First-principles data

B3LYP-D4/C-PCM with no outer waters predicts that [PbF$_2$(OH)]⁻(aq) (trigonal-pyramidal geometry, singlet state) has a minimum Pb–F bond length of 2.240 Å, a d$_{max}$(Pb–F) of 2.249 Å and a r(Pb-OH) of 2.263 Å.